First-principles data

Hf₂TiAl₃(10-10) surface (space group P6₃/mmc, #194), 4.6 Å thick film | GGA-PBEsol | DOS within ~0.2 eV of E_F 1.114 states/eV per atom
Ba₅Nb₄O₁₅ (space group P-3m1, #164) | N12 (remark: doubtful: it includes the strain energy of another functional's geometry) | E_form -2.91 eV/atom